DFT results

When an atomically thin sheet of Sb2Te3 (P-3m1, no. 164) (1 layer) is calculated with LDA, the E_vac − E_VBM is 5.20 eV.